DFT results

| formula | system | theory | zero-point energy correction to the adsorption energy before reaction [eV] |
|---|---|---|---|
| bare siloxane-terminated α-quartz SiO2(0001) | reaction ZrCp(NMe2)3 → Zr(C5H5)(NMe2)2* + NMe2* (dissociative adsorption), 1.44 nm² cell | r2SCAN+rVV10 | 0.01 |